DFT results

When triclinic ordered Si0.125Ge0.875O2 (No. 1) is calculated with CAM-B3LYP+SOC (remark: doubtful: it includes the strain energy of another functional's geometry), the energy of mixing from SiO2 and GeO2 in the C2/c structure is 2.508 meV/atom.